DFT results

## SiO₂ on Si₀.₇₅Ge₀.₂₅(001) coherently strained to Si, Si dangling bond (backed by two Si and one Ge, a model of the Pb1 centre) near the interface, 1.0 Å into the Si0.75Ge0.25 from interface 1, total charge +1, reaction: Si-F → bare Si + F in a nearby bond
r²SCAN results
remark: one path at one site in one model; the bonds that change differ from those named; the products have a lower arrangement; not checked against measurements
final-state energy relative to the neutral passivated site and a hole at the valence-band top of Si₀.₇₅Ge₀.₂₅: 2.39 eV